Simulation summary

Task: estimate the r2SCAN+rVV10 result for ZnRu2Te5 [Imm2].
Answer: energy of formation -0.27 eV/atom

Task: estimate the r²SCAN result for Cs2WO2F4 [C2/c].
Answer: energy of formation -2.90 eV/atom